2H-MoTe2 (monolayer, free-standing), defect: O2_Te | r²SCAN+rVV10 (remark: such values missed their lab check) | (2-/-) level relative to the valence band maximum: 1.81 eV | (2-/-) level's depth below the conduction band minimum: -0.64 eV | absolute (-1/-2) transition level (vacuum level = 0): -3.27 eV
amorphous In-Ga-Zn oxide (In:Ga:Zn = 2:1:1), O atom (bonded to 2 In and 1 Ga at 1.87 to 2.16 Å), defect-free, quenched sample 5 | r²SCAN with semicore states (remark: such values missed their lab check; a learned potential made the glass) | nuclear quadrupole coupling constant C_Q of ¹⁷O: 4.49 MHz
Si/Sn co-doped tetragonal HfO2 (P42/nmc) with 3.12% Si and 3.12% Sn on the cation sites, 0 GPa, Hf30SiSnO64 quasirandom supercell, single configuration | r²SCAN+rVV10 (remark: the tetragonal cell is distorted, and is tetragonal only on average) | average Bader charge of Si: 3.31 e | average Bader charge of Hf: 2.74 e | average Bader charge of Sn: 2.59 e | average Bader charge of O: -1.38 e
LiF(100), reaction LiBr* → Li vacancy + LiBr(g) at a top Li atom (originally bonded to 5 F), 1.18 nm² cell | rev-vdW-DF2//r²SCAN+rVV10 (remark: not checked against measurements) | E_des(etch product): 3.00 eV
HfPdGe (space group P2_1/m), r²SCAN meta-GGA geometry, axes labelled c, a, b from longest to shortest | r²SCAN + spin-orbit coupling | ρ0λ from the directionally averaged conductivity in the constant-mean-free-path approximation: 53.2 ×10⁻¹⁶ Ω m²
tBuCOOH adsorbed on amorphous HfO2 with 6.7 OH per nm², coverage 0.84 per nm², reacted: split into C5H9O2 (on Hf) and H (on O), 1 O-H bond opened | RPBE-D3//r²SCAN+rVV10 (remark: not checked against measurements; one small patch, and a learned potential made the glass; other products may be lower) | E_ads for reactive adsorption from the gas phase (negative if exothermic): -1.18 eV
PtSi(100)-Si (MnP prototype), flat clean surface, (Pt) subsurface layer 0.96 Å below the top layer as cut, p(1×1) cell | r²SCAN + Boltzmann transport (remark: this method missed its lab check on pure metals) | diffusivity of surface scattering, 1 - p (0 if perfectly specular): 0.241 | resistivity size-effect coefficient per surface, Δρ × t, thick-film limit, average over current directions: 7.49 μΩ cm nm | excess resistivity × film thickness per surface, thick-film limit, for current flow along [010]: 13.21 μΩ cm nm | excess resistivity × film thickness per surface, thick-film limit, for current flow along [001]: 1.86 μΩ cm nm | diffuse scattering fraction 1 - p before relaxation (0 for specular scattering): 0.320 | thickness-normalized surface resistivity contribution, Δρ·t per surface, thick film, hypothetical perfectly diffuse surface: 31.04 μΩ cm nm
InGaZnO4 (space group P2/m), S(O), Ga and Zn ordered in rows, charge +1, spin 1/2, on the O site with 2 Ga and 2 Zn at a mean 2.03 Å, about Cs symmetry, nucleus: In with 6 O at 2.14 to 2.24 Å, 4.64 Å from the atom with the most spin, mean of 2 alike | r²SCAN on HSE06 geometries (remark: this charge is never the stable one) | ¹¹⁵In nuclear quadrupole coupling constant: 191 MHz | Voronoi spin population of the atom: 0.000 electrons
WSi2 (space group I4/mmm), (211) facet, outer planes as cut: Si/Si/W/Si at depths of 0.0/0.5/0.9/1.4 Å, axes: 3.2 × 3.2 × 7.9 Å | r²SCAN+rVV10//rev-vdW-DF2 (remark: not checked against measurements) | electron work function: 5.19 eV; vs experimental value: WSi2 (I4/mmm): work function 4.7 eV (300 K)
second transition state in the aqueous cleavage of the B-O bond of [BF(OH)2-OH]⁻ by HF, 3 further explicit waters, etchant at 1 mol/L, dissociative path; at this point: B-F forms | ωB97M-V/SMD//B3LYP-D4 | IAO partial charge of the central B: 1.00 e | leaving O atom charge (IAO): -0.81 e | bond order (Wiberg) of the nascent B–F bond: 0.18
bare RuAl(110) surface, B atom (bonded to 3 F, and to 2 Ru of the surface) of intact adsorbed BF3, surface coverage 1.00 nm⁻² | r²SCAN ΔSCF on r²SCAN+rVV10 geometries (remark: its lab check passed, but had no case like this) | B 1s core-level binding energy (CLBE, Fermi-level reference, aligned to one measured peak): 192.78 eV
gas-phase dissociation BMe2(NMe2) → BMe2 + NMe2 | r²SCAN-D4//ωB97X-D3(BJ) (remark: not checked against measurements) | BDE at 0 K: 4.87 eV